Computed values

compound; case; theory; remark; lower bound on the uptake rate on Cu(111) relative to that on SiOCH at 150 °C, as log10; lower bound on the uptake rate on Cu(111) relative to that on SiOCH at 250 °C, as log10; lower bound on the uptake rate on Cu(111) relative to that on SiOCH at 350 °C, as log10; upper estimate of log10 of the uptake rate on Cu(111) relative to SiOCH at 150 °C; upper estimate of log10 of the uptake rate on Cu(111) relative to SiOCH at 250 °C; upper estimate of log10 of the uptake rate on Cu(111) relative to SiOCH at 350 °C
clean Cu(111) vs. SiOCH modelled as methylated a-SiO2 with 2.8 Si-CH3/nm² and 1.4 OH/nm²; "initial uptake of bis(ethylcyclopentadienyl)ruthenium after the inhibitor (dimethylamino)dimethyl(3,3,3-trifluoropropyl)silane (100 Pa; a layer with a one-molecule gap in each cell wherever it stays, which leaves SiOCH with none), precursor pressure at the surface 10 Pa"; transition-state theory on rev-vdW-DF2//r²SCAN+rVV10 (no better than guessing on published processes); "this method missed its lab check on sticking probabilities; first steps on ideal surfaces, not a film's selectivity; one patch of a glass that a learned potential made; the limits are for a further step that takes 1 s or no time; the slab may have a lower form; this approach missed its lab check on selectivity; uptake on Cu(111) may be too high; uptake on SiOCH may be too high"; 12.1; 11.2; 8.9; 17.2; 13.0; 10.4